With binary-encounter-Bethe (BEB) theory on Hartree-Fock orbitals with an ωB97M-V threshold, we obtain for gaseous IrF3(NH2) (name: amidotrifluoroiridium) (remark: not checked against measurements; its ionization threshold is unsure) a total electron-impact ionization cross section at 12 eV of 0.0548 Å².